Crystal, Space group, System, Functional, Remark, Result
LaPS, Pnma, electrons, r²SCAN + SOC, "The undoped crystal's own electrons and holes change the coefficient by 10 μV/K or more up to 10¹⁸ per cm³ at 600 K and up to 10¹⁹ at 900 K, and the second set's often at heavier doping and lower temperature too. Those values hang on the gap, and on giving electrons and holes the same relaxation time. r2SCAN usually makes a gap too narrow. HSE06 gives these bands a gap of 0.73 eV", Seebeck coefficient at 600 K (doping 1e+18 per cm³) -378 μV/K; Seebeck coefficient at 600 K (doping 1e+19 per cm³) -262 μV/K; Seebeck coefficient at 600 K (doping 1e+20 per cm³) -109 μV/K
MgGa2TiO6, R3, n-type carriers, r²SCAN + SOC, -, Seebeck coefficient at 600 K (doping 1e+18 per cm³) -849 μV/K; Seebeck coefficient at 600 K (doping 1e+19 per cm³) -651 μV/K; Seebeck coefficient at 600 K (doping 1e+20 per cm³) -452 μV/K; Seebeck coefficient at 600 K (doping 1e+21 per cm³) -254 μV/K
Cu2InAlS4, I-4, n-type carriers, HSE06 + SOC, -, Seebeck coefficient at 600 K (doping 1e+18 per cm³) -392 μV/K; Seebeck coefficient at 600 K (doping 1e+19 per cm³) -204 μV/K; Seebeck coefficient at 600 K (doping 1e+20 per cm³) -68 μV/K
BaAg2SnTeS3, P1, holes, HSE06 + SOC, -, Seebeck coefficient at 600 K (doping 1e+18 per cm³) 489 μV/K; Seebeck coefficient at 600 K (doping 1e+19 per cm³) 294 μV/K; Seebeck coefficient at 600 K (doping 1e+20 per cm³) 123 μV/K
Cu2SiO3, Cmc2_1, n-type carriers, r²SCAN + SOC, -, Seebeck coefficient at 600 K (doping 1e+18 per cm³) -557 μV/K; Seebeck coefficient at 600 K (doping 1e+19 per cm³) -360 μV/K; Seebeck coefficient at 600 K (doping 1e+20 per cm³) -175 μV/K; Seebeck coefficient at 600 K (doping 1e+21 per cm³) -52 μV/K
In6Se7, P2_1/m, n-type carriers, r²SCAN + SOC, "The undoped crystal's own electrons and holes change the coefficient by 10 μV/K or more up to 10¹⁸ per cm³ at 300 K, up to 10¹⁹ at 600 K and up to 10²⁰ at 900 K, and the second set's often at heavier doping and lower temperature too. Those values hang on the gap, and on giving electrons and holes the same relaxation time. r2SCAN usually makes a gap too narrow. HSE06 gives these bands a gap of 0.30 eV", Seebeck coefficient at 600 K (doping 1e+18 per cm³) -53 μV/K; Seebeck coefficient at 600 K (doping 1e+19 per cm³) -136 μV/K; Seebeck coefficient at 600 K (doping 1e+20 per cm³) -143 μV/K; Seebeck coefficient at 600 K (doping 1e+21 per cm³) -47 μV/K
S4I2O15, P1, n-type carriers, r²SCAN + SOC, -, Seebeck coefficient at 600 K (doping 1e+18 per cm³) -721 μV/K; Seebeck coefficient at 600 K (doping 1e+19 per cm³) -522 μV/K; Seebeck coefficient at 600 K (doping 1e+20 per cm³) -322 μV/K; Seebeck coefficient at 600 K (doping 1e+21 per cm³) -110 μV/K
CaHI, P4/nmm, holes, r²SCAN + SOC, -, Seebeck coefficient at 600 K (doping 1e+18 per cm³) 591 μV/K; Seebeck coefficient at 600 K (doping 1e+19 per cm³) 394 μV/K; Seebeck coefficient at 600 K (doping 1e+20 per cm³) 209 μV/K; Seebeck coefficient at 600 K (doping 1e+21 per cm³) 89 μV/K